When willemite-II N₄Si₃ (I4̄3d, #220) is calculated with SCAN, the relative energy vs. the P63/m polymorph is 100.0 meV per atom.

When γ-Ge₃N₄ is calculated with DFT (PBE), the relative energy vs. the P63/m polymorph is 72.99 meV per atom.